At the r²SCAN+rVV10 level, PCl3 on 1 ML fcc-site H preadsorbed on Ru(0001) (non-dissociative adsorption, θ = 0.99 nm⁻²) (remark: not checked against measurements) shows an adsorption energy (negative if bound) of -0.80 eV.

According to rev-vdW-DF2, Al(CH3CH(CH2)CH3)2(N(CH3)2) adsorbed on Al-terminated Al3Ti(110) has a shortest bond from adsorbate Al to surface Al of 2.95 Å, a shortest bond from adsorbate N to surface Al of 2.00 Å, a Al-C bond length within the adsorbate of 2.02 Å, a longest C-C bond length within the adsorbate of 1.54 Å, a Al-N bond length within the adsorbate of 2.02 Å and a C-N bond length within the adsorbate of 1.48 Å.

At the r²SCAN level, a Ga–N defect pair (Ga_Al–N_O) in α-aluminum oxide (R-3c) (charge -1, atom: Ga with 1 N at 1.83 Å and 5 O at 1.92 to 2.13 Å, part of the defect) shows a Bader charge of Ga (ground state) of 1.88 e.

According to ωB97X-D3(BJ), the transition state of the gas-phase ligand exchange WO2Cl2 + Si2H6 → WH(O)2Cl + SiH3SiH2Cl (singlet path) has a magnitude of the imaginary frequency of 259 cm-1, a W-Si distance (additional bond between the two reactants) of 3.12 Å, a W-Si Mayer bond order (additional bond between the two reactants) of 0.17 and a total Hirshfeld charge on the first reactant's atoms of -0.10 e.

According to RPBE//rev-vdW-DF2, a (101)-oriented surface of niobium trialuminide (NbAl3) (I4/mmm) (outer planes as cut: Al/Al/Al/Nb at depths of 0.0/0.9/1.8/2.6 Å, axes: 3.8 × 3.8 × 8.6 Å) (remark: not checked against measurements) has a surface energy (at mid-range chemical potentials) of 1.72 J/m2.

According to scalar-relativistic r²SCAN, a pair of neutral Li atoms in vacuum (lowest-energy state found, separate α and β spatial orbitals) has a net number of unpaired spins (1.2 Å apart) of 2, a net number of unpaired spins (1.3 Å apart) of 2, a net number of unpaired spins (1.4 Å apart) of 0.00, a net number of unpaired spins (1.5 Å apart) of 0.00, a net number of unpaired spins (1.6 Å apart) of 0.00 and a net number of unpaired spins (1.8 Å apart) of 0.00.

At the r²SCAN+rVV10 level, the reaction AlMe3 → AlMe2* + Me* (dissociative adsorption) on bare Si(100), with buckled dimers (p(2×2)) (computational cell spanning 1.18 nm^2) shows a zero-point correction to the reaction energy (from the separated reactants to the product) of 0.09 eV.

According to PBEsol, the band of the antisymmetric C-H stretch of CH3 bonded to N (the lower in wavenumber of 2 such; 2 modes per cell) at the reacting site after the step O-H* + SiMe2(NMe2)2 → O-SiMe2(NMe2)* + HNMe2 on hydroxylated α-cristobalite SiO2(101) (single silanols, 4.9 OH/nm²) (slab model with a cell area of 1.6 nm²) (remark: the product may have lower forms) has a mean length of the stretching bonds of 1.106 Å.